Calculated properties

## Mg₀.₇₅Sc₀.₂₅Ni₂Sn (Fm3̄m), random alloy
DFT (r2SCAN) results
alloy formation energy relative to the end members: 4.8 meV/atom
alloy interaction parameter: 0.102 eV per shared site
calculated density: 7.62 g cm⁻³
volume in excess of the Vegard's law prediction: 0.2 %

## Zr₀.₇₅Ta₀.₂₅Ir₃ (Pm3̄m), random alloy
DFT (r2SCAN) results
alloy formation energy relative to the end members: -7.4 meV/atom
alloy interaction parameter: -0.158 eV per shared site
calculated density: 18.73 g cm⁻³
volume in excess of the Vegard's law prediction: 0.0 %

## CdS0.636Se0.364 (P63mc), random alloy
r2SCAN+rVV10 results
alloy formation energy relative to the end members: 3.5 meV/atom
alloy interaction parameter: 0.030 eV per shared site
calculated density: 5.12 g cm⁻³
volume in excess of the Vegard's law prediction: -0.1 %

## As₀.₂₅Sc₃.₇₅C₃ (I4̄3d), random alloy
DFT (r2SCAN) results
alloy formation energy relative to the end members: -13.7 meV/atom
alloy interaction parameter: -0.408 eV per shared site
calculated density: 3.98 g cm⁻³
volume in excess of the Vegard's law prediction: -0.5 %